| formula | space group | functional | result |
|---|---|---|---|
| Ga5 Pt2 Sc4 | P2/m | r2SCAN meta-GGA | EFG V_zz (Pt) 36.9 ×10²¹ V/m²; EFG asymmetry parameter η at the Pt site 0.30 |
| K3AuO2 | P42/mnm | r2SCAN meta-GGA | EFG V_zz (Au) -59.5 ×10²¹ V/m²; EFG asymmetry parameter η at the Au site 0.03; absolute value of eQV_zz/h at the gold nucleus 787 MHz; highest-frequency Au NQR line 393 MHz |
| Au1 Pt2 Y5 | I4/mcm | r2SCAN meta-GGA | EFG V_zz (Pt) -11.9 ×10²¹ V/m²; EFG asymmetry parameter η at the Pt site 0.62; EFG V_zz (Au) 6.77 ×10²¹ V/m²; EFG asymmetry parameter η at the Au site 0.00; absolute value of eQV_zz/h at the gold nucleus 89.5 MHz; highest-frequency Au NQR line 44.8 MHz |
| Al3 Ir1 Pd2 | P4/mmm | r2SCAN meta-GGA | EFG V_zz (Ir) 3.24 ×10²¹ V/m²; EFG asymmetry parameter η at the Ir site 0.00; absolute value of eQV_zz/h at the iridium nucleus 64.0 MHz; highest-frequency Ir NQR line 32.0 MHz |
| Br5 Hg1 Rb1 Tl2 | I4/mcm | r²SCAN+rVV10 | EFG V_zz (Hg) -6.70 ×10²¹ V/m²; EFG asymmetry parameter η at the Hg site 0.00; absolute value of eQV_zz/h at the mercury nucleus 62.7 MHz; highest-frequency Hg NQR line 31.4 MHz |
| Au2 Ni1 Pt1 | R3m | r2SCAN meta-GGA | EFG V_zz (Pt) 9.08 ×10²¹ V/m²; EFG asymmetry parameter η at the Pt site 0.00 |
| Co1 Sc3 | Cmcm | r2SCAN meta-GGA | EFG V_zz (Co) 5.51 ×10²¹ V/m²; EFG asymmetry parameter η at the Co site 0.84; absolute value of eQV_zz/h at the cobalt nucleus 55.9 MHz; highest-frequency Co NQR line 11.1 MHz |
| Al1 Ir2 Mg1 | P4/mmm | r2SCAN meta-GGA | EFG V_zz (Ir) 2.34 ×10²¹ V/m²; EFG asymmetry parameter η at the Ir site 0.00 |
| Cl5 Hg1 Na1 Tl2 | Cmc2_1 | r²SCAN+rVV10 | EFG V_zz (Hg) -13.0 ×10²¹ V/m²; EFG asymmetry parameter η at the Hg site 0.73 |
| Au1 Cu1 Zn1 | I4mm | r2SCAN meta-GGA | EFG V_zz (Au) -9.76 ×10²¹ V/m²; EFG asymmetry parameter η at the Au site 0.00 |
| As1 Au2 Sn1 | R-3m | r2SCAN meta-GGA | EFG V_zz (Au) 0.73 ×10²¹ V/m²; EFG asymmetry parameter η at the Au site 0.00; absolute value of eQV_zz/h at the gold nucleus 9.61 MHz; highest-frequency Au NQR line 4.81 MHz |
| Sr8PdAu2 | C2/m | r2SCAN meta-GGA | EFG V_zz (Au) -11.6 ×10²¹ V/m²; EFG asymmetry parameter η at the Au site 0.34 |
| Au1 In1 S2 | R-3m | r2SCAN meta-GGA | EFG V_zz (Au) -49.9 ×10²¹ V/m²; EFG asymmetry parameter η at the Au site 0.00; absolute value of eQV_zz/h at the gold nucleus 660 MHz; highest-frequency Au NQR line 330 MHz |
| Al1 Os2 Sc3 | P4/mmm | r2SCAN meta-GGA | EFG V_zz (Os) 2.32 ×10²¹ V/m²; EFG asymmetry parameter η at the Os site 0.00; absolute value of eQV_zz/h at the osmium nucleus 48.3 MHz; highest-frequency Os NQR line 24.1 MHz |
| Pt1 Sc2 Zn2 | Cmmm | r2SCAN meta-GGA | EFG V_zz (Pt) -18.2 ×10²¹ V/m²; EFG asymmetry parameter η at the Pt site 0.75 |
| Au1 Ba1 Pd2 | R-3m | r2SCAN meta-GGA | EFG V_zz (Au) 33.8 ×10²¹ V/m²; EFG asymmetry parameter η at the Au site 0.00; absolute value of eQV_zz/h at the gold nucleus 447 MHz; highest-frequency Au NQR line 224 MHz |